* Al3P2As [#44], +1.6% (001) biaxial strain: GFN1-xTB (tight binding) cell volume per atom 22 A^3/atom
* NbRu2Pt [#12]: WC cell volume per atom 15 A^3/atom